Simulation summary

1. Mg₂CdZn₂S₅ (Cm): r2SCAN meta-GGA mass density 3.43 g/cm3, ΔE vs. competing phases 23 meV atom⁻¹, energy of cohesion 3.42 eV per atom
2. 1:2 ordered perovskite Ba₃MgNb₂O₉: r2SCAN meta-GGA mass density 6.19 g/cm3, ΔE vs. competing phases -57 meV atom⁻¹, energy of cohesion 6.28 eV per atom [lab value: density 6.211 g/cm³ (hexagonal perovskite, ceramic, X-ray density)]
3. YPtSn (P-62m): r2SCAN meta-GGA mass density 10.30 g/cm3, ΔE vs. competing phases -154 meV atom⁻¹, energy of cohesion 5.54 eV per atom, density of states at the Fermi energy 0.30 per eV per atom
4. Cs₃Tl₂I₇ (I4/mmm): r2SCAN meta-GGA mass density 4.66 g/cm3, ΔE vs. competing phases 31 meV atom⁻¹, energy of cohesion 2.38 eV per atom, density of states at the Fermi energy 0.21 per eV per atom
5. Ti₂Ta₂Ni₂C (I-4m2): r2SCAN meta-GGA mass density 10.30 g/cm3, ΔE vs. competing phases 14 meV atom⁻¹, energy of cohesion 6.54 eV per atom, density of states at the Fermi energy 0.80 per eV per atom
6. Sc₂Mg₃Tl₃ (P4/mmm): r2SCAN meta-GGA mass density 7.04 g/cm3, ΔE vs. competing phases 81 meV atom⁻¹, energy of cohesion 2.59 eV per atom, density of states at the Fermi energy 0.52 per eV per atom
7. α-Cd₃P₂: r2SCAN meta-GGA mass density 5.56 g/cm3, ΔE vs. competing phases -28 meV atom⁻¹, energy of cohesion 2.15 eV per atom [lab value: density 5.6 g/cm³ (tetragonal Zn3P2 type, X-ray)]
8. Sc₄GeSe₃ (P2/c): r2SCAN meta-GGA mass density 4.92 g/cm3, ΔE vs. competing phases -1 meV atom⁻¹, energy of cohesion 5.11 eV per atom, density of states at the Fermi energy 0.41 per eV per atom
9. Ho₂Au₃Al₄Si₂ (Cmmm): r2SCAN meta-GGA mass density 8.71 g/cm3, ΔE vs. competing phases -22 meV atom⁻¹, density of states at the Fermi energy 0.27 per eV per atom
10. Tl₂ZrBr₆ (R-3): r²SCAN+rVV10 mass density 5.69 g/cm3, ΔE vs. competing phases 5 meV atom⁻¹, energy of cohesion 3.53 eV per atom
11. ScHf₃Si₄ (Pmm2): r²SCAN+rVV10 mass density 8.47 g/cm3, ΔE vs. competing phases 11 meV atom⁻¹, energy of cohesion 6.32 eV per atom, density of states at the Fermi energy 0.38 per eV per atom
12. Na₂SiO₃ (Cmc2₁): r²SCAN+rVV10 mass density 2.68 g/cm3, ΔE vs. competing phases -47 meV atom⁻¹, energy of cohesion 5.19 eV per atom [lab value: density 2.61 g/cm³ (298 K)]
13. Ba₂AgInO₄ (P4/mmm): r2SCAN meta-GGA mass density 6.27 g/cm3, ΔE vs. competing phases 14 meV atom⁻¹, energy of cohesion 4.64 eV per atom
14. CaTa2N4 (Cmcm): r2SCAN meta-GGA mass density 9.14 g/cm3, ΔE vs. competing phases -32 meV atom⁻¹, energy of cohesion 6.70 eV per atom
15. Ti₃Co₂In₃ (P-62m): r2SCAN meta-GGA mass density 7.55 g/cm3, ΔE vs. competing phases 46 meV atom⁻¹, energy of cohesion 4.10 eV per atom, density of states at the Fermi energy 0.50 per eV per atom
16. GdAg₂ (I4/mmm): r2SCAN meta-GGA mass density 9.49 g/cm3, ΔE vs. competing phases -24 meV atom⁻¹, energy of cohesion 3.50 eV per atom, density of states at the Fermi energy 0.36 per eV per atom
17. BaZnOS (Cmcm): r2SCAN meta-GGA mass density 5.33 g/cm3, ΔE vs. competing phases -24 meV atom⁻¹, energy of cohesion 4.36 eV per atom
18. LaLuO3 (Pnma): r2SCAN meta-GGA mass density 8.16 g/cm3, ΔE vs. competing phases -10 meV atom⁻¹, energy of cohesion 7.11 eV per atom
19. Ta₆₃MoN₆₄ (I4/mmm): r2SCAN meta-GGA mass density 14.96 g/cm3, ΔE vs. competing phases 367 meV atom⁻¹, energy of cohesion 7.33 eV per atom, density of states at the Fermi energy 0.27 per eV per atom
20. La₂Ir₄ZnGe₃ (P-4m2): r2SCAN meta-GGA mass density 11.86 g/cm3, ΔE vs. competing phases -9 meV atom⁻¹, energy of cohesion 5.77 eV per atom, density of states at the Fermi energy 0.61 per eV per atom
21. Ti₇AgAl₂₄ (P4/mmm): r2SCAN meta-GGA mass density 3.60 g/cm3, ΔE vs. competing phases 25 meV atom⁻¹, energy of cohesion 4.17 eV per atom, density of states at the Fermi energy 0.33 per eV per atom
22. GeV₁₆Si₇O₅₆ (R-3): r2SCAN meta-GGA mass density 3.02 g/cm3, ΔE vs. competing phases 53 meV atom⁻¹, energy of cohesion 5.92 eV per atom
23. Ca₇MgZr₁₂O₃₂ (Cm): r2SCAN meta-GGA mass density 4.32 g/cm3, ΔE vs. competing phases 82 meV atom⁻¹, energy of cohesion 6.91 eV per atom
24. Lu₃ScS₆ (R3): r2SCAN meta-GGA mass density 5.49 g/cm3, ΔE vs. competing phases 25 meV atom⁻¹, energy of cohesion 5.74 eV per atom